DFT results

Ti₃CrC₄ (R3̄m) was studied in SCAN+rVV10 (remark: doubtful: it includes the strain energy of another functional's geometry), where its formation energy per atom equals -0.7 eV/atom. Within revTPSS, TaCrIr₆ (P4/mmm) (remark: doubtful: it includes the strain energy of another functional's geometry) is found to have a formation energy per atom of -0.4 eV/atom. Nb5CrN6 (C2/m) was studied in DFT-PBEsol (remark: not the ground state), where its formation energy per atom equals -1.1 eV/atom. Within DFT-r2SCAN, Hg₃S₂Se (P4̄m2) (remark: doubtful: two programs disagree under PBEsol) is found to have a formation energy per atom of -0.2 eV/atom. Within SevenNet-0 (machine-learned potential), Zr₂AlC MAX phase (P6₃/mmc) is found to have a formation energy per atom of -0.7 eV/atom. CsIBr (C2/m) (C2/m order with 100% unlike pairs) was studied in DFT-r2SCAN, where its formation energy per atom equals -1.5 eV/atom. YZn₂AlGa (Pma2) was studied in r²SCAN-L (remark: doubtful: it includes the strain energy of another functional's geometry), where its formation energy per atom equals -0.4 eV/atom. Within DFT-r2SCAN, K2NaBi (P63/mmc) is found to have a formation energy per atom of -0.5 eV/atom. Within DFT (LDA), AgAuSiSSe₂ (P2₁) (remark: doubtful: it includes the strain energy of another functional's geometry) is found to have a formation energy per atom of -0.2 eV/atom. Within DFT-r2SCAN, Ba₂AuO₂I (R3̄m) is found to have a formation energy per atom of -2.2 eV/atom. Cu2ZnGeS2Se2 (Fmm2) was studied in DFT-HSE06 (remark: doubtful: it includes the strain energy of another functional's geometry), where its formation energy per atom equals -0.5 eV/atom. Within DFT-PBEsol, Mo₂IrCo (P4/mmm) is found to have a formation energy per atom of -0.2 eV/atom. Within DFT-r2SCAN, TiNbPt₁₄ (P1̄) is found to have a formation energy per atom of -0.5 eV/atom. Within BEEF-vdW, Fe2Au5Si (Pbam) (remark: not the ground state) is found to have a formation energy per atom of 0.2 eV/atom. Within PET-OMAD-S+D3(BJ) (machine-learned potential), C₁₂H₁₆ZnN₂S₈ (C2/m) is found to have a formation energy per atom of 0.0 eV/atom. NbSeS (P3m1) was studied in MS0 (remark: doubtful: it includes the strain energy of another functional's geometry), where its formation energy per atom equals -0.9 eV/atom. Within DFT (LDA), Ti4AlN4 (I4/m) (remark: doubtful: it includes the strain energy of another functional's geometry) is found to have a formation energy per atom of -1.8 eV/atom. Within DFT (LDA), KSrP (P4/nmm) is found to have a formation energy per atom of -0.7 eV/atom. Hf₈Ir₄As₃P (Cm) was studied in r²SCAN+rVV10 (remark: doubtful: it includes the strain energy of another functional's geometry), where its formation energy per atom equals -1.1 eV/atom. SnH₃Br (Pmn2₁) was studied in PET-MAD-S 1.6+D3(BJ) (machine-learned potential), where its formation energy per atom equals -0.1 eV/atom. WNi₂Si₂ (I4/mmm) was studied in DFT-r2SCAN, where its formation energy per atom equals -0.2 eV/atom. Within DFT-PBEsol, Ti5NbAl2C4 (P3m1) is found to have a formation energy per atom of -0.8 eV/atom. Within r²SCAN+SOC, Sr₄Zn₃Ga (Pmm2) is found to have a formation energy per atom of -0.3 eV/atom. Within PET-OMat-S (machine-learned potential), CrPt₄Ni₃ (I4/mmm) is found to have a formation energy per atom of -0.2 eV/atom. Pt₂NiPdS₈ (P1̄) was studied in MACE-MPA-0 (machine-learned potential) (remark: doubtful: it includes the strain energy of another functional's geometry), where its formation energy per atom equals -0.2 eV/atom. Within DFT-r2SCAN, CsGaCl3 (Pm-3m) (started as Pm-3m) is found to have a formation energy per atom of -1.6 eV/atom. SrAg₃Al₂ (P6/mmm) was studied in AM05, where its formation energy per atom equals -0.2 eV/atom. Sr₂AgAuO₄ (C2/m) was studied in MS-PBEl, where its formation energy per atom equals -1.5 eV/atom. Within PET-OMat-S (machine-learned potential), Co6PdFe (Pmm2) is found to have a formation energy per atom of 0.0 eV/atom. Ti₃Co₃Ge₂Si (P6̄2m) was studied in DFT-PBEsol, where its formation energy per atom equals -0.7 eV/atom. CuInSn (R3̄m) was studied in DFT (LDA) (remark: doubtful: it includes the strain energy of another functional's geometry), where its formation energy per atom equals 0.0 eV/atom. Within DFT-PBEsol, Sc₄PSeS₂ (P2/m) is found to have a formation energy per atom of -1.8 eV/atom.